1. Ni2NbAl (space group Fm-3m), r2SCAN structure: PBEsol + Boltzmann transport with a constant mean free path (remark: the same calculation in r2SCAN missed its lab check; the lattice has imaginary phonons at 295 K in one or more functionals) apparent carrier density 1/(e·abs(⟨R$_{H}$⟩)) at 295 K 2.10 ×10²² cm⁻³, Hall mobility μ$_{H}$ at 295 K per nanometer of mean free path 2.34 cm²/(V s)